Task: estimate the DFT (PBEsol) result for tetragonal In$_{2}$NPSc$_{4}$Y$_{2}$ (I4/mmm) (remark: doubtful: the cell and its end members may not have kept one structure).
Answer: enthalpy of mixing ΔH$_{mix}$ from the P4/mmm end members YSc$_{2}$InN and YSc$_{2}$InP -8.202 meV/atom